crystal, symmetry, functional, result
GeWO4, I41/a, r2SCAN meta-GGA, modulus of rigidity 102 GPa; tensile modulus 272 GPa
tetragonal Sr2CuFeO3Se, No. 129, r2SCAN meta-GGA, cell volume per atom 15.4 Å^3/atom
Sr2HgPb, Fm-3m, r2SCAN+rVV10, net spin moment 0.00 μ_B/atom
orthorhombic Mg2VNi3Sb3, No. 44, r2SCAN meta-GGA, formation energy per atom -0.43 eV/atom